Calculated properties

Compound; Functional; Phononic thermal conductivity κ_ph parallel to the crystallographic a axis at room temperature from the BTE at the r2SCAN level [W/(m·K)]; Lattice thermal conductivity along the b axis at room temperature (BTE, r2SCAN) [W/(m·K)]; c-axis κ_lat at room temperature from first-principles Boltzmann transport (r²SCAN) [W/(m·K)]; Thermal-conductivity-weighted median phonon mean free path at room temperature from r2SCAN BTE calculations [nm]; Mean κ_lat at room temperature with no phonon–isotope scattering (r2SCAN phonon BTE) [W/(m·K)]; Four-phonon contribution to the total scattering rate of heat-carrying phonons at room temperature (BTE, r2SCAN) [%]
Ruddlesden–Popper Sr₃Ti₂O₇; r²SCAN; 5.73; 5.73; 2.93; 3.3; 4.80; 13.5